O₃S₃W₂ (C2/m) by DFT (LDA) (remark: doubtful: it includes the strain energy of another functional's geometry) => energy of mixing from WO3 and WS3 in the P4/nmm structure 25.39 meV/atom